compound; case; method; remark; infrared band strength per cell for out-of-plane polarisation [km/mol]
α-cristobalite SiO2(101) with a single-silanol density of 4.9 nm⁻²; band of the torsion of OH bonded to Si (one mode per cell) at the reacting site after the step Mg-O-H* + Hf(NMe2)4 → Mg-O-Hf(NMe2)3* + HNMe2 (earlier: MgCp2 binds at O-H and loses Cp as CpH, then H2O replaces the grafted group's Cp with OH, releasing CpH), 1.6 nm² supercell; DFT (PBEsol); "not checked against measurements; the product may have lower forms"; 18
hydroxyl-covered (0001) face of alpha-Al2O3 with 15.3 bridged OH groups/nm²; "band of the O-H stretch of hydrogen-bonded OH bonded to two Al (the higher in wavenumber of 2 such; one mode per cell) at the reacting site after the step O-SiMe3* + AlMe3 → O-AlMe2* + SiMe4 (earlier: SiMe3(NMe2) binds at O-H and loses NMe2 as HNMe2), 1.4 nm² supercell"; DFT (PBEsol); "not checked against measurements; the product may have lower forms"; 88
amorphous InGaZnO4 with 6.9 OH per nm²; "band of the bend of OH bonded to Ga and In (the 4th highest in wavenumber of 4 such; one mode per cell) at the reacting site before the step O-H* + WF6 → O-WF5* + HF, 1.2 nm² cell"; rev-vdW-DF2; "not checked against measurements; one small patch, and a learned potential made the glass; less sure, as it couples to atoms that were held"; 20
bare ruthenium (0001) substrate; "band of the symmetric stretch of H bonded to Ru and Si (mixed with the antisymmetric stretch of H bonded to Ru and Si; 2 modes per cell) at the reacting site before the step SiH2Cl* → SiH2* + Cl* (earlier: SiH2Cl2 dissociates at its bond to Cl), 1.0 nm² supercell"; DFT (PBEsol); "not checked against measurements; two H had left the Si atom beforehand, which the equation doesn't show"; 5.9